r2SCAN+rVV10 run on α-quartz SiO2(10-10) with 7.6 vicinal silanols per nm², band of the bend of OH bonded to Si (mixed with the Si-O stretch of OH bonded to Si; the higher in wavenumber of 2 such; one mode per cell) at the reacting site after the step O-H* + HfCl4 → O-HfCl3* + HCl, 1.3 nm² cell (remark: the product may have lower forms) finished: share of the assigned vibration in the band = 69 %